First-principles data

* Cl at the Σ19 symmetric tilt GB in fcc Cu with boundary plane (331) and tilt axis [11̄0], solute coverage 0.9 atoms/nm²: DFT (r2SCAN) (remark: this method missed its lab check) segregation energy from its most stable site in bulk Cu (negative if bound) (most stable site) -1.02 eV